DFT results

DLPNO-CCSD(T)/CBS//B3LYP-D4 plus ωB97M-V/SMD solvation with no outer waters run on the aqueous equilibrium [Pb(H2O)6]²⁺ + C3H3N2⁻ ⇌ [Pb(C3H4N2)(OH)(H2O)2]⁺ + 3 H2O, ligand, in any protonation state: imidazole (remark: the same calculation in ωB97M-V/SMD missed its lab check; the method's mean absolute error on like measurements is 9.5 log units) finished: log10 of the binding constant at 25 °C = 15.6
transition-state theory on r2SCAN+rVV10 run on glassy InGaZnO₄, reaction In-O + H2O → In-OH + H-O of one molecule with one In-O bond, for one 2.19 Å In–O linkage taken as typical, its attacked In having 6 bonds to O and its outgoing O bridging 4 In at 108°, 112° and 139° to the linkage (remark: not checked against measurements; a learned potential made the glass; other bonds change too; the search is unsure in glasses with a metal; includes the molecule's move from another atom, where it may react more easily; the attacked bond doesn't fully break; no tunnelling or back reaction) finished: log10 of the rate constant in s⁻¹ (once the molecule is beside the bond, 400 °C) = 6.5, log10 of the rate constant in s⁻¹ (once the molecule is beside the bond, 900 °C) = 9.4
r2SCAN+rVV10 run on wurtzite AlN with 12.5% Sc on the cation sublattice, zero stress, single Al₄₂Sc₆N₄₈ SQS, homogeneous polarization switching via the nonpolar h-BN-like phase (remark: this method missed its lab check; real films switch at far lower fields) finished: intrinsic coercive field from the path's steepest slope (forward) = 23.5 MV/cm, intrinsic coercive field from the path's steepest slope (backward) = 23.4 MV/cm
DD-r2SCAN run on monoclinic gallium oxide, C(O) defect, oxygen site having 3 gallium neighbours, mean distance 1.87 Å, excess of spin-up over spin-down worth 0 μB at charge +2 and 1 μB at charge +1, charge +2 relaxed to a metastable form (remark: one charge is never the lowest (negative U); a lower electronic state was found; such barriers missed their lab check, and real ones can be far lower) finished: classical capture barrier from the configuration-coordinate curves (electron capture at charge +2) = 0.56 eV, Marcus capture barrier (electron capture at charge +2) = 0.57 eV